Simulation summary

the reaction SiCl3F* → SiCl3* + F* on Ru/Si-terminated CsCl-type RuSi(110) by harmonic transition-state theory on RPBE//rev-vdW-DF2 (remark: the path may rise further; only an estimate, as no saddle converged) => log10 of the reverse rate constant in s⁻¹ at 300 °C, per site at unit coverages -2.1, log10 of the probability of reaction per surface impingement from the gas at 300 °C -18.4